Computed values

Compound	Space group	Case	Method	Remark	Result
In$_{3}$P$_{2}$As	Imm2	-	PET-MAD-S 1.6 (machine-learned potential)	without LO-TO splitting	highest zone-center phonon frequency 319 cm-1
CuAsO$_{4}$	I$\bar{4}$	-	DFT-PBEsol	-	hole mass (harmonic mean over directions) 2.466 m_e; shear modulus (Hill average) 27.42 GPa; Young's modulus (Hill average) 67.77 GPa; elastic constant C11 141.9 GPa; elastic constant C12 -29.99 GPa
CsCl-type InLa	Pm$\bar{3}$m	-	PET-OMAD-S (machine-learned potential)	-	volume 29.3 Å³/atom
Mg2Cd3Se3Te2	R3m	-3.6% uniaxial strain along [0001], other dimensions held	hybrid DFT (HSE06)	-	computed smallest direct gap 1.358 eV; energy relative to the unstrained cell 9.337 meV/atom; uniaxial stress, positive in tension -2.741 GPa
Ti6O	P-31m	-2% uniaxial strain along [11-20]	GFN1-xTB (tight binding)	-	energy relative to the unstrained cell 2.856 meV/atom; uniaxial stress, positive in tension -3.318 GPa
Zn$_{3}$CdSe$_{3}$Te	Cm	ε = +3% along [001], all other strain components zero	DFT (LDA)	doubtful: the gap is so narrow that the bands may be crossed or inverted	computed band gap 0.14 eV
PtSrO$_{3}$	Cmcm	-	DFT (r2SCAN)	-	volume 12.5 Å³/atom
ZnCu$_{2}$V	P4/mmm	-	PBEsol+SOC	-	density of states within about 0.2 eV of the Fermi level 0.711 states/eV per atom